{"compound": "initially bare Cu(111), after adsorbing 13.7 Cl per nm²", "system": "removal of one surface atom as CuCl(g), 0.66 nm² cell", "method": "r²SCAN+rVV10", "remark": "not checked against measurements; a rebuilt layer, which a real surface needn't reach; an upper bound", "energy required for removal at the least strongly held site found, any ligands being taken from the surface [eV]": 3.09}
{"compound": "H-passivated Ge(111) (one H per top Ge atom) in which 2.4 H/nm² have been swapped for I", "system": "removal of one surface atom as GeI(g), in-plane supercell area: 1.25 nm2", "method": "HSE06//r²SCAN+rVV10", "remark": "not checked against measurements; an upper bound", "energy required for removal at the least strongly held site found, any ligands being taken from the surface [eV]": 4.84}
{"compound": "hydroxylated monoclinic HfO2(001), with 7.6 bridging OH per nm², after adsorbing 3.8 HCl per nm²", "system": "removal of one surface atom as H2O(g), 1.05 nm² cell", "method": "RPBE//r²SCAN+rVV10", "remark": "not checked against measurements; an upper bound", "energy required for removal at the least strongly held site found, any ligands being taken from the surface [eV]": 0.43}
{"compound": "H-adsorbed Si(111) (θ = 11.7 H/nm², clean starting surface: 2×2 with adatoms and rest atoms)", "system": "removal of one surface atom as SiH4(g), in-plane supercell area: 1.53 nm2", "method": "RPBE//r²SCAN+rVV10", "remark": "not checked against measurements; a rebuilt layer, which a real surface needn't reach; an upper bound", "energy required for removal at the least strongly held site found, any ligands being taken from the surface [eV]": 2.07}
{"compound": "Si0.5Ge0.5(100)-(2×1) with one H on each dimer atom, after exchanging 3.3 H per nm² for F", "system": "removal of one surface atom as GeF4(g), in-plane supercell area: 1.23 nm2", "method": "RPBE//r²SCAN+rVV10", "remark": "not checked against measurements; an upper bound; one random arrangement of the alloy", "energy required for removal at the least strongly held site found, any ligands being taken from the surface [eV]": 8.04}
{"compound": "Cl-covered Mo(110) at a coverage of 7.2 Cl atoms/nm², starting from the clean surface", "system": "removal of one surface atom as MoCl5(g), in-plane supercell area: 0.84 nm2", "method": "RPBE//r²SCAN+rVV10", "remark": "not checked against measurements; an upper bound", "energy required for removal at the least strongly held site found, any ligands being taken from the surface [eV]": 8.14}
{"compound": "TiN (100) surface, bare before adsorption, with 5.6 × 10¹⁴ H atoms/cm² adsorbed", "system": "removal of one surface atom as TiH(g), in-plane supercell area: 0.71 nm2", "method": "r²SCAN+rVV10", "remark": "not checked against measurements; a rebuilt layer, which a real surface needn't reach; an upper bound", "energy required for removal at the least strongly held site found, any ligands being taken from the surface [eV]": 7.39}
{"compound": "rearranged form of amorphous Al2O3 with OH, after replacing 3.6 OH per nm² by Br", "system": "removal of one surface atom as AlBr3(g), 1.11 nm² cell", "method": "RPBE//r²SCAN+rVV10", "remark": "not checked against measurements; a rebuilt layer, which a real surface needn't reach; an upper bound; one patch of a glass that a learned potential made", "energy required for removal at the least strongly held site found, any ligands being taken from the surface [eV]": 4.57}